With r2SCAN, we obtain for the (110) facet of Rb3RhH6 (Fm-3m) (9.1 Å film) a surface energy per unit area of 0.41 J/m².
Calculations on the (001) facet of Sr2SnS3 (C2/c) (15.9 Å film) with SG4 (remark: doubtful: it includes the strain energy of another functional's geometry) yield a surface energy per unit area of 0.43 J/m².
With HSE06, we obtain for the (001) facet of MnFeB3 (Cmcm) (8.8 Å film) (remark: doubtful: it includes the strain energy of another functional's geometry) a surface energy per unit area of 2.53 J/m².
With PBEsol, we obtain for the (100) facet of BaMgAg2In (I-4m2) (6.8 Å film) a surface energy per unit area of 0.72 J/m².
With r2SCAN, we obtain for the (110) facet of FeCo2Pt (P4mm) (5.6 Å film) (remark: doubtful: it includes the strain energy of another functional's geometry) a surface energy per unit area of 2.31 J/m².
Calculations on the (100) surface of Nb8Co (I4/mmm) (19.2 Å film) with HSE06 (remark: doubtful: it includes the strain energy of another functional's geometry) yield a surface energy per unit area of 2.76 J/m².
With LDA, we obtain for the (100) facet of MoCr3Rh4 (I4/mmm) (3.7 Å film) (remark: not the ground state; doubtful: it includes the strain energy of another functional's geometry) a surface energy per unit area of 3.43 J/m².
With PBEsol, we obtain for the (110) facet of BaSrAl2 (Cmcm) (8.8 Å film) a surface energy per unit area of 0.67 J/m².